Computed values

[TASK] interstitial O close to the a-Al₂O₃/(2̄01)-oriented β-Ga₂O₃ interface, 0.7 Å into the β-Ga2O3 from interface 1, bonded to 1 Al + 1 Ga + 1 O at charge +1, bonded to 3 Al at charge -2 (remark: one site in one model; shallow levels aren't counted; the defect moves or rebonds away from this site; its depth differs with its charge): stable defect charge with Fermi energy at the valence band top of β-Ga₂O₃ = 1 e, equilibrium charge state for EF at EC of β-Ga₂O₃ = -2 e
[HISS] O vacancy with 2 N in place of 2 O beside it near the interface of amorphous SiO2 on β-Ga2O3(-201), 1.0 Å into β-Ga₂O₃ from interface 1 (remark: one site in one model; shallow levels aren't counted; probably a metastable form; a more oxidized form may be more stable): stable defect charge with Fermi energy at the valence band top of β-Ga₂O₃ = 4 e